{"formula": "Zr2S3Se", "case": "two-dimensional structure, +0.8% biaxial strain in its plane", "xc": "LDA+SOC", "electron affinity [eV]": 6.0}
{"formula": "Ga2Sb4Te9", "case": "sheet", "xc": "HSEsol", "remark": "doubtful: the step to a band edge, which was taken from another method's bands, may not hold here", "electron affinity [eV]": 4.5}
{"formula": "WMoS4", "case": "two-dimensional structure, +0.75% biaxial strain in its plane", "xc": "r²SCAN", "electron affinity [eV]": 4.4}
{"formula": "GeI2", "case": "sheet", "xc": "revPBE", "electron affinity [eV]": 3.9}
{"formula": "Sb2Se3", "case": "two-dimensional structure", "xc": "PBE+SOC", "electron affinity [eV]": 5.1}
{"formula": "Al2TeSe", "case": "two-dimensional structure", "xc": "r²SCAN", "remark": "doubtful", "electron affinity [eV]": 3.6}
{"formula": "Bi2Sb4Se3Te6", "case": "two-dimensional structure", "xc": "PBE", "electron affinity [eV]": 4.5}
{"formula": "GeSSe", "case": "two-dimensional structure, on the lattice of SnSSe", "xc": "PBEsol", "remark": "doubtful", "electron affinity [eV]": 6.0}
{"formula": "CdInAlO4", "case": "two-dimensional structure", "xc": "HSE06@PBE", "remark": "doubtful", "electron affinity [eV]": 4.4}
{"formula": "Bi2SeTe2", "case": "two-dimensional structure", "xc": "PBE", "electron affinity [eV]": 4.2}
{"formula": "Ga4TeSeS2", "case": "two-dimensional structure", "xc": "HSE06@PBE", "remark": "doubtful", "electron affinity [eV]": 3.5}
{"formula": "GeCrTe3", "case": "two-dimensional structure, +1.6% biaxial strain in its plane", "xc": "rSCAN", "electron affinity [eV]": 4.6}
{"formula": "Mo2S3Se", "case": "sheet, +0.5% biaxial strain in its plane", "xc": "PBEsol", "remark": "doubtful", "electron affinity [eV]": 3.9}
{"formula": "H2MnO2", "case": "two-dimensional structure, +2% biaxial strain in its plane", "xc": "PBEsol", "electron affinity [eV]": 1.6}
{"formula": "HfSnS2Se2", "case": "two-dimensional structure, -2% uniaxial strain in its plane, at right angles to a shortest lattice vector", "xc": "MS2", "remark": "doubtful", "electron affinity [eV]": 6.1}
{"formula": "Nb2MoWS8", "case": "two-dimensional structure", "xc": "LDA", "electron affinity [eV]": 6.1}
{"formula": "Ge2MoCrSe6", "case": "two-dimensional structure", "xc": "HSE06", "remark": "not the ground state", "electron affinity [eV]": 4.7}
{"formula": "Cd2SbI", "case": "two-dimensional structure", "xc": "PBE+D3(BJ)", "remark": "doubtful", "electron affinity [eV]": 3.9}
{"formula": "SnGeBi4Te8", "case": "two-dimensional structure", "xc": "LDA", "electron affinity [eV]": 4.7}
{"formula": "InBiSb4Se6Te3", "case": "two-dimensional structure, +4.8% biaxial strain in its plane", "xc": "PBEsol", "remark": "doubtful", "electron affinity [eV]": 5.1}
{"formula": "MoSSe", "case": "two-dimensional structure, +2% biaxial strain in its plane", "xc": "r²SCAN", "remark": "doubtful", "electron affinity [eV]": 4.2}
{"formula": "PtPdSe2S2", "case": "two-dimensional structure, +1% uniaxial strain along a shortest lattice vector", "xc": "PBEsol+SOC", "remark": "doubtful", "electron affinity [eV]": 4.5}
{"formula": "GeBi2Te4", "case": "two-dimensional structure, -1% uniaxial strain along a shortest lattice vector", "xc": "PW91", "electron affinity [eV]": 4.1}
{"formula": "InTe", "case": "two-dimensional structure, on the lattice of InSe", "xc": "HSE06@PBE", "electron affinity [eV]": 3.5}
{"formula": "SnSe", "case": "two-dimensional structure, +1.5% biaxial strain in its plane", "xc": "r²SCAN", "remark": "doubtful: it relaxed to a cell whose proportions differ from the given one's by over 8%", "electron affinity [eV]": 3.2}
{"formula": "Sc2SeTe2", "case": "sheet", "xc": "r²SCAN", "electron affinity [eV]": 4.7}
{"formula": "In3GaTe4", "case": "two-dimensional structure, +3% biaxial strain in its plane", "xc": "LDA", "electron affinity [eV]": 4.8}
{"formula": "SnSe2", "case": "two-dimensional structure", "xc": "PBEsol", "electron affinity [eV]": 5.2}
{"formula": "MoTe2", "case": "sheet, -1% biaxial strain in its plane", "xc": "PBEsol", "electron affinity [eV]": 3.7}
{"formula": "Mo2SSe3", "case": "two-dimensional structure, +2.25% biaxial strain in its plane", "xc": "PBE+rVV10L", "remark": "doubtful", "electron affinity [eV]": 4.0}
{"formula": "Hf6S10TeSe", "case": "sheet, +3% biaxial strain in its plane", "xc": "HSE06", "electron affinity [eV]": 4.7}
{"formula": "InGaS2", "case": "two-dimensional structure", "xc": "HSE03", "remark": "doubtful", "electron affinity [eV]": 3.8}